Computed values

We ran optB88-vdW on the Al2 Si1 Te1(110) surface (I-42d, #122) (10.5 Å thick) and found that its E_vac − E_CBM is 4.4 eV.

When a neutral Sn-site vacancy (next to 1 S and 3 Se) in a sheet of S1 Se3 Sn3 (supercell of 28 atoms) is calculated with WC (remark: doubtful), the E_vac − E_CBM is 4.7 eV.

When the (11-20) surface of ZnSe (R3m) (6.0 Å film) is calculated with DFT-HSE06, the E_vac − E_CBM is 3.3 eV. Experimentally, ZnSe (F-43m) has an electron affinity of 4.06 eV.

When the Pb3 Se1 Te2(010) surface (Pmmn, #59) (6.4 Å thick) is calculated with DFT (LDA), the E_vac − E_CBM is 3.7 eV.

We ran vdW-DF-cx on a thin (11-20)-oriented layer of Cu1 K1 Te1 (slab thickness of about 11 Å, indexed in the ordered cell, K atoms nearest the surface replaced with Cs) and found that its E_vac − E_CBM is 2.2 eV.

When the As3 Ba1(010) surface (P21/c, #14) (7.8 Å thick) is calculated with DFT-HSE06, the E_vac − E_CBM is 3.9 eV.

When the S3 Sc2(010) surface (C2/c, #15) (21.7 Å thick) is calculated with DFT-HSE06, the E_vac − E_CBM is 4.1 eV.

When the Al1 Hf2 Ni2 Sb1(010) surface (I-42d, #122) (10.5 Å thick) is calculated with DFT-r2SCAN, the E_vac − E_CBM is 4.0 eV.

We ran DFT-r2SCAN on the B1 Ga1 P2(11-20) surface (P3m1, #156) (7.0 Å thick) and found that its E_vac − E_CBM is 4.2 eV.

When the (110) surface of CaMoO4 (I41/amd) (5.2 Å film) is calculated with r2SCAN+rVV10, the E_vac − E_CBM is 3.5 eV.

When the (0001) surface of MgNiO3 (R-3) (18.0 Å film) is calculated with DFT-HSE06 (remark: doubtful: the cell may not be fully relaxed), the E_vac − E_CBM is 5.8 eV.

We ran WC on the In1 P1(001) surface (P42/mnm, #136) (18.7 Å thick) and found that its E_vac − E_CBM is 4.4 eV. Experiment gives In1 P1 (F-43m) an electron affinity of 4.4 eV (300 K).

When the Al2 C1 O1(110) surface (I-42d, #122) (4.7 Å thick) is calculated with HSEsol, the E_vac − E_CBM is 4.0 eV.

We ran DFT-r2SCAN on a sheet of InBiS and found that its E_vac − E_CBM is 3.4 eV.

When the Al1 As4 B1 Ga2(11-20) surface (R3m, #160) (5.8 Å thick) is calculated with DFT-r2SCAN, the E_vac − E_CBM is 4.5 eV.

When the (100) surface of CdZn4SSe4 (I-4m2) (8.0 Å film) is calculated with DFT-PBEsol, the E_vac − E_CBM is 4.0 eV.